DFT results

Calculations on Mo3WTi2C6 (space group P-3m1, no. 164) with DFT-PBEsol yield an average volume per atom of 10 Å³ per atom.